{"formula": "a-Al2O3 on a-In3GaZn2O8", "case": "Zn atom (bonded to 4 O at 1.87 to 2.01 Å; 2.2 Å from the defect's centre; 2.6 Å into the amorphous In3GaZn2O8 from the interface) at an O vacancy (charge +2; 1.1 Å into the amorphous In3GaZn2O8 from the interface) in a stack", "xc": "HSE", "remark": "one small model of the interface; includes a wider rearrangement of the stack", "ground-state intrinsic atomic orbital charge q_IAO of Zn [e]": 1.52}